compound; symmetry; case; method; remark; result
clean m-ZrO₂(1̄11); -; F atom (bonded to Zr of the surface) of reacted SiMe3F (split into C3H9Si (on O) and F (on Zr)), coverage 0.75 × 10¹⁴ cm⁻²; HSE06 ΔSCF on r2SCAN+rVV10 geometries; "its lab check passed, but had no case like this; other products may be lower"; core-level F 1s binding energy (from the vacuum level of the adsorbate-free surface, calibrated to one measured line) 688.92 eV
the reaction Ta((CH3)3CN)(HN(CH3)2)(N(CH3)2)N* → Ta((CH3)3CN)(N(CH3)2)N* + HN(CH3)2* on N-terminated ε-TaN(10-11); -; -; RPBE//rev-vdW-DF2; -; activation barrier from the adsorbed reactant 0.37 eV
atomic Ru adsorbed on Ru(0001) precovered with 3.9 CO per nm²; -; 1.02 nm² cell; optB88-vdW//rev-vdW-DF2; the same calculation in rev-vdW-DF2 missed its lab check on clean surfaces; "formation energy (against Ru(s)) 1.38 eV; change in adsorption energy from the clean surface (positive if weaker) 0.13 eV"
clean Co(0001); -; O atom (bonded to H and O) of intact adsorbed H2O2, coverage 1.19 × 10¹⁴ cm⁻²; r2SCAN+rVV10; at best metastable, as a reacted form is lower; "bond length O-H 0.98 Å; bond length O-O 1.47 Å; height above the adsorbate-free surface's top heavy atom 3.0 Å"
Al–acac bond scission in Al(acac)I2* yielding AlI₂* + acac* on Al-terminated NiAl(100); -; acac: acetylacetonate; RPBE//rev-vdW-DF2; "a lower path, on which other bonds change too, may exist; only an estimate, as no saddle converged"; "activation barrier from the adsorbed reactant 0.95 eV; energy of the transition state relative to the gas-phase reactant -0.76 eV"
α-cristobalite SiO₂(101) with 4.9 × 10¹⁴ F atoms per cm²; -; ligand transfer F* + Sn(CH3)4 → CH3* + SnF(CH3)3, which hands CH3 to a top Si atom (originally bonded to 3 O and 1 F), periodic surface cell, 1.63 nm² in area; RPBE//r2SCAN+rVV10; r2SCAN+rVV10 missed its lab check on barriers; "activation barrier (from the adsorbed state) 1.91 eV; transition-state energy (relative to the separated reactants) 2.28 eV; reverse barrier (from the adsorbed products) 1.76 eV; overall barrier (largest rise from any state to a later one, desorption included) 2.28 eV"
sphalerite ZnTe; -; zinc vacancy, most stable configuration of each charge state; r²SCAN; not checked against measurements; isotropic principal value of the elastic dipole (positive if it expands the crystal) (charge -2, Fermi level at the valence band top) -5.3 eV
a-Si₃N₄ (NH₂ areal density = 4.3 nm⁻², NH areal density = 4.3 nm⁻²); -; "etch step (*N)2SiF2 + HF(g) + H2O(g) → (*N)SiF3 + *NH + H2O(g) (HF breaking the Si-N back bond, with H2O as the proton's relay; once the site has reacted with 1 HF), site: Si, initial bonds: F 1.59 Å, F 1.60 Å, N 1.71 Å, N 1.73 Å, bond broken: 1.71 Å, cell area: 1.16 nm²"; r2SCAN+rVV10; "its edge-sharing tetrahedra may be unusually reactive; one patch of a glass that a learned potential made; one site of one small amorphous model; the surface is metastable, as it has a lower form"; "length of the new Si-F bond in the product 1.59 Å; length of the new N-H bond in the product 1.01 Å"
GeH₄ on the bare GaN(101̄0) surface; -; associative (non-dissociative) adsorption at 1.01 nm⁻²; ωB97M-V//r2SCAN+rVV10; "not checked against measurements; at best metastable, as a reacted form is lower in r2SCAN+rVV10"; adsorption energy (negative if bound) -0.48 eV
zinc-blende GaAs; F-43m; Sn on Ga's site next to a vacancy of As, charge 0, atom: Sn with 3 As at 2.68 to 2.72 Å, part of the defect; r2SCAN ΔSCF; "such values missed their lab check, which had only other elements; one k-point can split like atoms by about 0.3 eV"; "core-level Sn 3d binding-energy shift (relative to Sn on Ga's site at charge +1) -1.11 eV; initial-state part of the Sn 3d shift (relative to Sn on Ga's site at charge +1) -1.10 eV; final-state (screening) part of the Sn 3d shift (relative to Sn on Ga's site at charge +1) -0.01 eV"
*RhCl(CO)₂ → *Rh(CO)₂ + *Cl on Rh(211) predosed with chlorine to 5.6 atoms nm⁻²; -; slab area 1.07 × 10⁻¹⁴ cm² per cell; harmonic transition-state theory on RPBE//rev-vdW-DF2; "the layer rearranges into a higher form than its reference, and a lower one may exist; no saddle, and the path may rise further; may be too fast, as any rise to the separated fragments isn't counted"; "log10 of the forward rate constant in s⁻¹ (200 °C) 9.5; log10 of the forward rate constant in s⁻¹ (300 °C) 10.1; log10 of the forward rate constant in s⁻¹ (400 °C) 10.4"
N on O's site near the interface of SiO2 on Si(001); -; within a-SiO₂, 1.3 Å beyond interface 2, first shell of 2 Si; HSE06; "one site in one model; one charge is only metastable; includes a wider rearrangement of the stack; this method missed its lab check"; "transition level above valence band of amorphous SiO2 (0/-1) 3.58 eV; transition level below conduction band of amorphous SiO2 (0/-1) 3.89 eV"
YF₃(s); Pnma; etch reaction YF3(s) + 2 HCOOH(g) → YF(HCOO)2(g) + 2 HF(g); HSE06-D3(BJ)//r2SCAN+rVV10; only r2SCAN+rVV10 has a lab check's verdict; overall reaction energy per atom removed 3.89 eV
amorphous HfO₂ with a surface OH density of 6.7 nm⁻²; -; "band of the antisymmetric Hf-O stretch of OH bonded to two Hf (mixed with the bend of OH bonded to two Hf; the higher in wavenumber of 2 such; one mode per cell) at the reacting site before the step O-HfCl3* + H2O → O-HfCl2(OH)* + HCl (earlier: HfCl4 binds at O-H and loses Cl as HCl), computational cell 1.2 nm² in area"; PBEsol; one small patch, and a learned potential made the glass; mean length of the stretching bonds 2.080 Å
cubic Y2O3; Ia-3; Fe on Y's site, charge -2, spin 3/2, on the Y site with 6 O at a mean 2.28 Å, about C1 symmetry, nucleus: Fe with 3 O at 1.96 to 2.14 Å, part of the defect and with the most spin; HSE06; -; "net spin on the atom (in its Voronoi cell) 3.229 electrons; net s spin on the atom (in its PAW sphere) -0.001 electrons; net p spin on the atom (in its PAW sphere) 0.007 electrons; net d spin on the atom (in its PAW sphere) 3.299 electrons"
h-BN-like AlN with 8.33% Fe substitution on the cation sublattice, layers constrained to be planar; -; fully relaxed, single Al₄₄Fe₄N₄₈ SQS; PBEsol; not checked against measurements; "lattice constant a 3.313 Å; lattice constant c 4.135 Å"
amorphous In-Ga-Zn-O (In:Ga:Zn = 1:3:6); -; "Zn atom (neighbours O at 1.95, 1.96 and 2.20 Å; H at 1.56 Å; nearest metal Zn at 2.73 Å; 1.56 Å from the defect) at an O vacancy holding one H (charge 0; as H on metal; the missing O was bonded to 1 Ga and 3 Zn; nearest metals Zn at 1.5 Å, Zn at 1.9 Å, Zn at 2.3 Å, Ga at 2.5 Å and In at 3.6 Å)"; r²SCAN; "a learned potential made the glass; it may ionize in a larger cell; this form is never the stable one in HSE06"; "net s spin on the atom (in its PAW sphere) 0.016 electrons; net p spin on the atom (in its PAW sphere) 0.012 electrons; net d spin on the atom (in its PAW sphere) 0.002 electrons"
clean Mo(110); -; "band of the in-plane vibration of H bonded to three Mo (mixed with the up-and-down vibration of H bonded to three Mo; the 2nd highest in wavenumber of 3 such; one mode per cell) at the reacting site after the step SiH3* → SiH2* + H* (earlier: SiH4 dissociates at its bond to H), computational cell 1.1 nm² in area"; PBEsol; "not checked against measurements; the product may have lower forms"; infrared intensity (per cell, field normal to the surface) 0.0 km/mol
amorphous In-Ga oxide (In:Ga = 3:1); -; "O atom (bonded to 3 In and 1 Ga; 2.27 Å from the defect) at interstitial H (charge -1; as a hydroxyl; nearest metals In at 2.4 Å, Ga at 2.6 Å, In at 2.6 Å, In at 2.7 Å and In at 2.8 Å)"; r²SCAN; "not checked against measurements; a learned potential made the glass; it may ionize in a larger cell; metals trap two of the electrons, and in HSE06 such forms are almost never as stable as charge +1; without the cell's charged background, about 0.2 eV higher per unit of positive charge; with the core hole its sign may differ"; "initial-state O 1s binding-energy shift (relative to its element's mean in the defect-free film) 0.11 eV; initial-state O 1s binding-energy shift (relative to the same atom without the defect) 0.00 eV"
polar o-ZrO₂ co-doped on the cation sublattice with Mg (3.12%) and Mo (3.12%); -; fully relaxed, single Zr₃₀MgMoO₆₄ SQS; HSE06 on r2SCAN+rVV10 geometries; not checked against measurements; computed band gap (counting any defect levels) 3.1 eV
hydrogen interstitial defect in a-In-Sb-O, In/Sb = 5/1; -; mean value over the sites; HISS; "a learned potential made the glass; leaves out levels buried in the valence band, so may be too shallow"; filled Kohn-Sham level of H relative to the conduction band minimum (charge -1) -2.46 eV
reaction Cu(hfac)(vtms)* → Cu(CF3C(O)CC(CF3)O)(vtms)* + H* on Al/Cu-terminated η2-CuAl(001) (axes b < c < a); -; hfac: hexafluoroacetylacetonate, vtms: vinyltrimethylsilane, SiC5H12; optB88-vdW//rev-vdW-DF2; this method puts whole depositions too far uphill; reaction energy (each species adsorbed separately) 1.07 eV
ordered Ga₀.₂₅Al₀.₇₅P; P4̄3m; bromine at the phosphorus position, alloy with ordered site occupancies; HSE06; a further charge may be stable; "highest stable charge 2 e; lowest stable charge 0.00 e"
bare Al(111); -; "band of the skeletal bend at N bonded to Al, two C and Hf (mixed with the Hf-N stretch of N bonded to Al, two C and Hf; Al-N stretch of N bonded to Al, two C and Hf; the lower in wavenumber of 2 such; one mode per cell) at the reacting site after the step Hf(NMe2)4 → Hf(NMe2)3* + NMe2*, 1.1 nm² cell"; rev-vdW-DF2; "not checked against measurements; the product may have lower forms"; infrared intensity (per cell, field normal to the surface) 1.5 km/mol
rutile GeO₂; P4₂/mnm; molybdenum at the germanium position, charge +1, spin 1/2, about D2h symmetry, nucleus: Ge with 6 O at 1.87 to 1.94 Å, 3.47 Å from the atom with the most spin, mean of 4 alike; PBEsol on HSE06 geometries; the isotropic part lacks core polarization; "isotropic ⁷³Ge hyperfine coupling a -12.2 MHz; axial ⁷³Ge hyperfine coupling b (A∥ = a + 2b) -0.41 MHz"
the aqueous cleavage of the Zr-O bond of Zr(OH)3-OZr(OH)3 (a cluster model of ZrO2) by water; -; 6 further explicit waters, in pure water, hydrolysis; LC-ωPBE-D3(BJ)/SMD//B3LYP-D4; "this method missed its lab check; includes the metal's uptake of water; the metal may hold too few waters; forms with a further bridge, which can be much lower, were left out"; "Gibbs energy of the reactant complex relative to the separated reactants (25 °C) -100.2 kJ/mol; Gibbs energy of the transition state relative to the separated reactants (Zr-O breaks, 25 °C) -57.4 kJ/mol; Gibbs energy of the product complex relative to the separated reactants (25 °C) -70.9 kJ/mol"
diffusion of the N self-interstitial along the Σ5 (310)[001] symmetric tilt grain boundary in rock-salt TiN; -; -; r²SCAN; not checked against measurements; "migration barrier (along [001]) 2.23 eV; migration barrier (along [1-30]) 2.33 eV; migration barrier in the easiest direction minus the bulk's 1.60 eV; migration barrier in the easiest direction minus the bulk's, plus the segregation energy -2.54 eV"
fcc Cu Σ5(210)[001] symmetric tilt grain boundary with substitutional P; -; one P atom per 0.14 nm² of GB area, tension normal to the GB at 0 K, lateral lattice parameters fixed, 30-site bicrystal, minimum width 3.6 Å, GB spacing 12 Å; RPBE; "not checked against measurements; usually a few % past an instability"; ideal tensile strength (the highest normal stress) 11.9 GPa
4H-SiC; P6₃mc; palladium at the silicon position, 4H polytype, charge +1, spin 1/2, on the hexagonal site of Si, about C3v symmetry, nucleus: Si with 4 C at 1.86 to 1.88 Å, 1.86 Å from the atom with the most spin, mean of 3 alike; DD-PBE0 on HSE06 geometries; the isotropic part lacks core polarization; "isotropic ²⁹Si hyperfine coupling a 16.1 MHz; axial ²⁹Si hyperfine coupling b (A∥ = a + 2b) -0.18 MHz"
interstitial Sc in 42% H a-SiC:H; -; most stable site in each amorphous cell, cell-averaged; PBEsol on r2SCAN geometries; "not checked against measurements; the glass is a bond-switching model; charge or spin leaves the guest in some cells"; transition level above valence band (+1/0) 1.19 eV
H/Si(100)-(2×1) (1 ML, one H per dimer atom); -; "V atom (in C6H14O3V; bonded to 3 O, and to Si of the surface) of the adsorbed product of the step Si-H* + VO(OiPr)3 → Si-VO(OiPr)2* + iPrOH, coverage 0.85 × 10¹⁴ cm⁻²"; PBEsol ΔSCF on r2SCAN+rVV10 geometries; "not checked against measurements; the product may have lower forms; less sure, as electrons probably drifted into a level that the hole pulls down; less sure for a transition metal in a compound"; core-level V 2p3/2 binding-energy shift (relative to V bonded to 4 O in gaseous VO(OiPr)3) -2.00 eV
Ca-substituted polar orthorhombic Hf₀.₇₅Zr₀.₂₅O₂ with Ca on 6.25% of cation sites and 3.12% of the O sites vacant to compensate it; -; stress-free, single Hf₂₃Zr₇Ca₂O₆₂ special quasirandom structure, collective polarization reversal through the Pbcm intermediate with oxygen crossing the cation planes; LDA; "the same calculation in r2SCAN+rVV10 missed its lab check; real films switch at far lower fields"; "intrinsic coercive field from the path's steepest slope (forward) 19.2 MV/cm; intrinsic coercive field from the path's steepest slope (backward) 19.2 MV/cm"